Calculated properties

At the DFT (LDA) level, cubic lithium lead hydride LiPbH3 [Pm-3m] shows an energy of formation of 0.1 eV per atom.
According to DFT (LDA), Mn3Fe3Ga2 [Amm2] (remark: doubtful: it includes the strain energy of another functional's geometry) has an energy of formation of -0.1 eV per atom.
At the r2SCAN+D3(BJ) level, CdHgSSe [P3m1] (remark: doubtful: it includes the strain energy of another functional's geometry) shows an energy of formation of -0.5 eV per atom.
At the DFT-PBEsol level, LaP3O8 [Cm] shows an energy of formation of -2.2 eV per atom.